Simulation summary

According to MS2, platinum silicide (PtSi) (P2$_{1}$3) has a calculated VBM–CBM gap of 0.00 eV. As measured, PtSi (phase not stated) has a band gap of 0 eV (metallic, no gap).

At the DFT-PBEsol level, a 2D form of ordered W$_{0.5}$Mo$_{0.5}$O$_{3}$ shows a calculated VBM–CBM gap of 1.24 eV.

At the HSE06@PBE level, barium zirconium lead oxide (Ba$_{2}$ZrPbO$_{6}$) (I4/m) shows a calculated VBM–CBM gap of 3.87 eV.

According to DFT (r2SCAN), the Pd-Ni compound PdNi$_{3}$ (Cmmm) has a calculated VBM–CBM gap of 0.00 eV.

At the revTPSS level, sodium lanthanum zirconium oxide (NaLaZr$_{2}$O$_{6}$) (Imm2) shows a calculated VBM–CBM gap of 3.85 eV.

At the HSE06@PBE level, MgCd2ZnS4 (Pm) (+2.4% biaxial strain in the (001) plane, other dimensions held) shows a calculated VBM–CBM gap of 2.54 eV.

At the rSCAN level, Hf$_{3}$Si$_{3}$As$_{8}$ (C2) shows a calculated VBM–CBM gap of 0.00 eV.

At the DFT-PBEsol level, a 2D form of cobalt chromium chloride (CoCrCl$_{6}$) (+4% uniaxial strain along a shortest lattice vector) shows a calculated VBM–CBM gap of 1.02 eV.

According to DFT (r2SCAN), SnGeSi$_{2}$O$_{8}$ (P2/m) (+3% uniaxial strain along [010], other dimensions held) has a calculated VBM–CBM gap of 2.39 eV.

At the WC level, ordered Sc$_{0.5}$Ga$_{0.5}$N (R$\bar{3}$m) shows a calculated VBM–CBM gap of 1.39 eV.

At the DFT (r2SCAN) level, Tl3Mg (P63/mmc) (+3% uniaxial strain along [11-20]) shows a calculated VBM–CBM gap of 0.00 eV.

According to DFT-PBE, 4H-SiC (-0.8% uniaxial strain along [0001]) has a calculated VBM–CBM gap of 2.24 eV. Experiment gives unstrained SiC (4H, P63mc) a band gap of 3.2 eV (300 K).

According to SCAN, ordered Sn$_{0.5}$Ge$_{0.5}$O$_{2}$ (Cmmm) (-0.8% uniaxial strain along [100]) has a calculated VBM–CBM gap of 1.20 eV.

At the DFT-PBEsol level, B11 TiAu shows a calculated VBM–CBM gap of 0.00 eV.

At the DFT-PBE level, Pb$_{5}$S$_{2}$Se$_{2}$Te (I$\bar{4}$m2) (at 1 GPa) shows a calculated VBM–CBM gap of 0.00 eV.

According to GFN1-xTB (tight binding), Sc3Si6N11 (P4bm) has a calculated VBM–CBM gap of 0.19 eV.